am-InGaZnO4, O atom (bonded to 1 In, 1 Ga and 1 Zn; 3.21 Å from the defect) at an O vacancy holding one H (charge +1; as H on metal; the missing O was bonded to 2 Ga and 1 Zn; nearest metals Ga at 1.8 Å, Zn at 2.0 Å, Ga at 2.8 Å, Zn at 3.2 Å and In at 3.3 Å) by r2SCAN (remark: such values missed their lab check; a learned potential made the glass) → ¹⁷O quadrupole coupling constant (C_Q) 3.81 MHz, quadrupolar asymmetry parameter ηQ 0.51